DFT results

| crystal | symmetry | functional | remark | result |
|---|---|---|---|---|
| CuGaO2 | I-4m2 | r2SCAN+U | with a line 82% as strong at 681 cm⁻¹ | position of the strongest IR band 631 cm^-1 |
| orthorhombic Rb$_{2}$TiO$_{3}$ (rubidium metatitanate) | Cmce | r2SCAN+U | with a line 81% as strong at 721 cm⁻¹ | position of the strongest IR band 668 cm^-1 |
| orthorhombic CeV$_{4}$O$_{12}$ | Pbcn | r2SCAN meta-GGA | - | position of the strongest IR band 785 cm^-1; maximum IR mode intensity 8946 km/mol per formula unit; total IR intensity per unit volume 101.98 km/mol per Å³; IR intensity ratio I$_{max}$/ΣI 30 %; ω$_{max}$(Γ) without LO-TO splitting 1022 cm^-1 |
| hexagonal Cu$_{3}$Ta$_{7}$O$_{19}$ | P6$_{3}$/mcm | r2SCAN+U | with a line 96% as strong at 266 cm⁻¹ | position of the strongest IR band 457 cm^-1 |